Simulation summary

FeIrNi2 (Fm-3m); DFT-PBE (remark: doubtful: a missing or small moment may come from starting with too little spin, or none); mean density of states in a window of roughly ±0.2 eV centred on E_F: 1.458 states/eV per atom; Fermi velocity averaged over the Fermi surface: 2.969 10⁵ m/s
GaAl5P6 (Cm), (100) in-plane biaxial strain of +1%; PET-MAD-S 1.6 (machine-learned potential); atomic volume: 20.7 Å^3/atom
WS2 (P6_3/mmc), (0001) in-plane biaxial strain of +3%; TASK; theoretical E_g: 0.74 eV [observed: unstrained WS2 (2H, P63/mmc): band gap = 1.4 eV (bulk, indirect)]
SnGeSb4Te8 (R-3m); rev-vdW-DF2; a: 4.326 angstrom; lattice constant c: 82.60 angstrom; ρ: 6.324 g/cm³; mean nearest-neighbour distance: 3.047 angstrom; d_min(Ge–first shell): 3.008 angstrom; d_max from Ge to its first coordination shell: 3.008 angstrom